Computed values

Ga₇P₄As₂Sb (#160), substitutional Mg on the Ga site (site 3 of 7), site fraction 1/21
functional: PET-OMAD-S (machine-learned potential)
substitution energy E_sub: 0.17 eV

HfCo₄Ag (#216), substitutional Cu on the Ag site, site fraction 1/4
functional: hybrid DFT (HSE06)
remark: doubtful: it includes the strain energy of another functional's geometry
substitution energy E_sub: -0.07 eV

Ca₂PdCuP₂ (#187), substitutional Zr on the Ca site, site fraction 1/18
functional: r2SCAN+SOC
remark: doubtful: it includes the strain energy of another functional's geometry
substitution energy E_sub: 0.16 eV

V₃B₂ (#127), substitutional Co on the vanadium site (12-fold site), site fraction 1/18
functional: DFT (LDA)
remark: doubtful: it includes the strain energy of another functional's geometry
substitution energy E_sub: 0.51 eV

β-Al₂TiO₅, substitutional Zr on the Ti site, site fraction 1/6
functional: r2SCAN+rVV10
substitution energy E_sub: -0.35 eV

Ti₅Al₂CN₂ (#166), substitutional Zr on the Ti site (next to 6 N), site fraction 1/20
functional: vdW-DF2
remark: doubtful: it includes the strain energy of another functional's geometry
substitution energy E_sub: 0.38 eV

L12 Ni₃Al, substitutional Mn on the Al site, site fraction 1/8
functional: r2SCAN+rVV10
substitution energy E_sub: 1.01 eV

Hf₃ZrC₂ (#166), substitutional Sc on the Hf site, site fraction 1/12
functional: PET-OMat-S (machine-learned potential)
substitution energy E_sub: 0.34 eV